First-principles data

We ran r2SCAN+rVV10, harmonic on Ba8P5H [I-4] (element: H) and found that its single-axis r.m.s. atomic displacement √⟨u²⟩ of H at T = 298 K (r2SCAN meta-GGA) is 0.418 angstrom. When WNi$_2$ [#71] is calculated with r2SCAN meta-GGA, the center of gravity of the occupied W d-projected DOS is -3.43 eV. When Fe3C [P6322] is calculated with r2SCAN meta-GGA, the μ_0M (r2SCAN) is 2.00 T, the magnetic anisotropy field μ₀H_K calculated self-consistently with r²SCAN is 1.6 T, the theoretical maximum BH product from self-consistent r2SCAN calculations is 793 kJ/m³ and the self-consistent magnetic hardness factor κ at the r2SCAN level is 0.64. We ran rev-vdW-DF2 on PdThS2 [P3m1] and found that its mass density is 7.33 g/cm³ and its decomposition energy ΔE$_d$ (compound minus competing phases) is 143 meV per atom. When BaCd$_2$O$_3$ [#63] is calculated with HSE06 hybrid DFT, the calculated bandgap energy is 2.09 eV. We ran r2SCAN+rVV10 on BaCuSb [#194] and found that its mass density is 6.21 g/cm³, its decomposition energy ΔE$_d$ (compound minus competing phases) is -22 meV per atom and its crystal binding energy relative to isolated atoms is 3.87 eV per atom. When the (331) surface of ZrAuIn [F-43m] is calculated with r2SCAN meta-GGA (remark: may be polar), the specific surface energy is 1.70 J m-2. When CaNi$_4$As$_3$ [#62] is calculated with r2SCAN meta-GGA, the rigidity modulus is 34 GPa and the modulus of elasticity in tension is 91.7 GPa. We ran r2SCAN meta-GGA on CoSeS [P213] and found that its mass density is 6.07 g/cm³, its decomposition energy ΔE$_d$ (compound minus competing phases) is 24 meV per atom, its crystal binding energy relative to isolated atoms is 3.78 eV per atom and its N(E$_F$) is 0.29 per eV per atom. We ran r2SCAN meta-GGA on Y$_2$Al$_3$Si$_2$ [#12] and found that its K$_0$ is 92 GPa. We ran r2SCAN+DMFT at 600 K with a fixed double counting, paramagnetic on Ti5AlSb2 [I4/mcm] and found that its DMFT spectral gap in the paramagnetic state is 0.0 eV, its DMFT mass enhancement is 1.23, its DMFT-calculated electronic heat capacity coefficient per f.u. is 15.4 mJ/(mol K²), its instantaneous on-site magnetic moment m$_{inst}$ (DMFT) is 1.644 μ_B and its long-time μ$_{loc}$ (DMFT) is 0.20 μ_B. When the (100) surface plane of defect chalcopyrite MnGa$_2$S$_4$ is calculated with r2SCAN meta-GGA, the specific surface energy is 0.64 J m-2. We ran r2SCAN meta-GGA on La3 Mn4 Si4 Y1 [P4mm] and found that its E$_f$ is -0.62 eV per atom. When CaCu$_3$Sn$_4$O$_{12}$ [#204] is calculated with r2SCAN+U, the maximum atomic magnetic moment μ$_{max}$ is 0.70 μ_B, the saturation magnetization is 0.16 T and the energy by which FM order is favored over the best competing order is 0.6 meV per magnetic atom. We ran r2SCAN+rVV10 on K2CuP [Cmcm] and found that its E$_f$ is -0.43 eV per atom. We ran r2SCAN meta-GGA on the (221) surface plane of ScNi$_4$Si [#65] (without spin polarization) and found that its specific surface energy is 2.18 J m-2. We ran HSE06 hybrid DFT on pyrite-type MgSe2 [Pa-3] and found that its calculated minimum direct band gap is 2.83 eV and its calculated E$_g$^SOC is 2.62 eV. We ran r2SCAN meta-GGA on Sr2GeO4 [P-3m1] and found that its rigidity modulus is 34 GPa and its modulus of elasticity in tension is 88 GPa. We ran r2SCAN meta-GGA on Co2N [Pnnm] and found that its rigidity modulus is 98 GPa and its modulus of elasticity in tension is 253 GPa. We ran r2SCAN+rVV10 on Cu$_3$AsTe$_4$ [#121] and found that its rigidity modulus is 22 GPa and its modulus of elasticity in tension is 59 GPa. When BaCd2Cl6 [P-31m] is calculated with r2SCAN+rVV10, the net magnetic moment μ is 0.00 Bohr magnetons per atom. We ran HSE06 hybrid DFT on Sr$_3$MgO$_4$ [#38] and found that its calculated minimum direct band gap is 3.81 eV. When the (121) surface plane of ThNi$_5$P$_2$ [#71] (without spin polarization) is calculated with r2SCAN meta-GGA, the specific surface energy is 1.54 J m-2. We ran r2SCAN+U on mullite-type Bi$_2$Fe$_2$Al$_2$O$_9$ and found that its net magnetic moment μ is 0.00 Bohr magnetons per atom.